* triclinic C14H10FNO2 (P-1): r2SCAN+rVV10 average Bader charge of C 0.22 e, average Bader charge of H 0.12 e, average Bader charge of O -1.16 e, average Bader charge of N -1.29 e, average Bader charge of F -0.69 e
* monoclinic Ni(NH3)2Br2 (C2/m): r2SCAN+U+rVV10 average Bader charge of Ni 1.12 e, average Bader charge of N -1.16 e, average Bader charge of H 0.41 e, average Bader charge of Br -0.65 e